DFT results

The (110) surface plane of Hf₂CrIn [#123] (t_film = 11.5 Å) was studied in GGA-PBEsol, where its mean NN distance equals 2.763 Å, its slab thickness d between the centres of the outermost atoms equals 9.555 Å and its minimum interatomic distance equals 2.594 Å. The (112̄0) surface plane of Y₂AuCuSi₂ [#187] (t_film = 4.2 Å) was studied in r²SCAN, where its mean NN distance equals 2.554 Å, its slab thickness d between the centres of the outermost atoms equals 2.328 Å and its minimum interatomic distance equals 2.335 Å. Within r²SCAN, the (010) surface plane of silver antimony telluride [#12] (t_film = 8.6 Å) is found to have a mean NN distance of 2.796 Å, a slab thickness d between the centres of the outermost atoms of 6.798 Å and a minimum interatomic distance of 2.782 Å. The (001) surface plane of Au₆Ag₅Ge [#71] (t_film = 6.1 Å) was studied in r²SCAN, where its mean NN distance equals 2.839 Å, its slab thickness d between the centres of the outermost atoms equals 4.426 Å and its minimum interatomic distance equals 2.787 Å. The (100) surface of Zr4NbN4 [I4/m] (14.1 Å film) was studied in r²SCAN, where its mean NN distance equals 2.175 Å, its slab thickness d between the centres of the outermost atoms equals 13.50 Å and its minimum interatomic distance equals 2.056 Å. Within r²SCAN, the (001) surface plane of Ni₂AuCu₈ [#12] (t_film = 5.5 Å) is found to have a mean NN distance of 2.445 Å, a slab thickness d between the centres of the outermost atoms of 4.921 Å and a minimum interatomic distance of 2.416 Å. The (110) surface plane of NbMnCoGa [#216] (t_film = 10.4 Å) was studied in GGA-PBEsol, where its mean NN distance equals 2.482 Å, its slab thickness d between the centres of the outermost atoms equals 8.527 Å and its minimum interatomic distance equals 2.413 Å. The (100) surface plane of Fe₃RhPd₂ [#65] (t_film = 5.7 Å) was studied in GGA-PBEsol, where its mean NN distance equals 2.578 Å, its slab thickness d between the centres of the outermost atoms equals 3.847 Å and its minimum interatomic distance equals 2.509 Å.